Simulation summary

According to ωB97M-V/SMD//B3LYP-D4 with no outer waters, [Mn(HO2)2(H2O)4]⁺(aq) (octahedral, quintet, ligand bound by 2 O, protonated at O ×2; ligand, in any protonation state: peroxide) has a Mn–ligand Wiberg bond order (O donor) of 0.57, a lowest Mn–OH2 Wiberg bond index of 0.14 and a largest Mn–water Wiberg bond order of 0.23.